Calculated properties

[r²SCAN] Sr2NbN3 (space group C2/c): gravimetric heat capacity at constant volume (298 K) = 0.391 J/(g K)
[r²SCAN] SrCa3Ti4O12 (space group Pm): gravimetric heat capacity at constant volume (298 K) = 0.663 J/(g K)
[r²SCAN] CsTcO4 (space group Pnma): gravimetric heat capacity at constant volume (298 K) = 0.390 J/(g K)
[r²SCAN] SrCa2S3 (space group Immm): gravimetric heat capacity at constant volume (298 K) = 0.528 J/(g K)
[r²SCAN] Ca2MgS3 (space group P-3m1): gravimetric heat capacity at constant volume (298 K) = 0.683 J/(g K)
[r²SCAN] LiTbSe2 (space group R-3m): gravimetric heat capacity at constant volume (298 K) = 0.296 J/(g K)
[r²SCAN] RbLiCrO4 (space group P31c): gravimetric heat capacity at constant volume (298 K) = 0.621 J/(g K)
[r²SCAN] Y(SeO3)F (space group P2_1/m): gravimetric heat capacity at constant volume (298 K) = 0.502 J/(g K)
[r²SCAN+U] BaMn2FeSi2O9 (space group C2): gravimetric heat capacity at constant volume (298 K) = 0.534 J/(g K)
[r²SCAN+rVV10] Sr2ZnAsP (space group Cmc2_1): gravimetric heat capacity at constant volume (298 K) = 0.343 J/(g K)
[r²SCAN] RbOH (space group Cmc21): gravimetric heat capacity at constant volume (298 K) = 0.518 J/(g K)
[r²SCAN+U] NiInF6 (space group P-1): gravimetric heat capacity at constant volume (298 K) = 0.573 J/(g K)
[r²SCAN+U] LiMn(SO4)(OH) (lithium manganese hydroxysulfate) (space group P2_1/c): gravimetric heat capacity at constant volume (298 K) = 0.810 J/(g K)
[r²SCAN] Al(IO3)3 (space group P63): gravimetric heat capacity at constant volume (298 K) = 0.435 J/(g K)
[r²SCAN+rVV10] CaNb2F12 (space group C2): gravimetric heat capacity at constant volume (298 K) = 0.674 J/(g K)
[r²SCAN+U] C8H8N2Na2O14U (space group P-1): gravimetric heat capacity at constant volume (298 K) = 0.749 J/(g K)
[r²SCAN] Ba3Sc2O6 (space group I4/mmm): gravimetric heat capacity at constant volume (298 K) = 0.389 J/(g K)
[r²SCAN] Ca2ZrO4 (space group Pbam): gravimetric heat capacity at constant volume (298 K) = 0.593 J/(g K)
[r²SCAN+U] Mg5VO6 (space group C2/m): gravimetric heat capacity at constant volume (298 K) = 0.829 J/(g K)
[r²SCAN] La3Y13O24 (space group C2): gravimetric heat capacity at constant volume (298 K) = 0.418 J/(g K)
[r²SCAN] antiperovskite lithium oxide bromide (space group Pm-3m): gravimetric heat capacity at constant volume (298 K) = 0.886 J/(g K)
[r²SCAN] Ba2Sn3O8 (space group C2/m): gravimetric heat capacity at constant volume (298 K) = 0.340 J/(g K)
[r²SCAN] Sr2ScF7 (space group P2_1/c): gravimetric heat capacity at constant volume (298 K) = 0.613 J/(g K)
[r²SCAN] PdPtF6 (space group R-3): gravimetric heat capacity at constant volume (298 K) = 0.395 J/(g K)
[r²SCAN+rVV10] SCl2 (sulphur dichloride) (space group P2_12_12_1): gravimetric heat capacity at constant volume (298 K) = 0.656 J/(g K)
[r²SCAN+U] NiCo2F6 (space group P4_2/mnm): gravimetric heat capacity at constant volume (298 K) = 0.654 J/(g K)
[r²SCAN+rVV10] K3TaS4 (space group Pnma): gravimetric heat capacity at constant volume (298 K) = 0.433 J/(g K)
[r²SCAN] Tb2Cu(SO4)2(TeO3)2 (space group P-1): gravimetric heat capacity at constant volume (298 K) = 0.401 J/(g K)
[r²SCAN] KNaThF6 (space group P-3): gravimetric heat capacity at constant volume (298 K) = 0.492 J/(g K)
[r²SCAN+U] Cs2VF6 (space group Cmcm): gravimetric heat capacity at constant volume (298 K) = 0.452 J/(g K)
[r²SCAN+U+rVV10] RbCrCl3 (space group C2/c): gravimetric heat capacity at constant volume (298 K) = 0.485 J/(g K)
[r²SCAN] EuVO4 (europium vanadate) (space group I4_1/a): gravimetric heat capacity at constant volume (298 K) = 0.422 J/(g K)